DFT results

formula, symmetry, theory, remark, enthalpy of mixing ΔH_mix from the Cmc21 end members K2S3 and K2Se3 [meV per atom]
K4S3Se3, "P1, No. 1", DFT (PBE), doubtful: it includes the strain energy of another functional's geometry, 24.36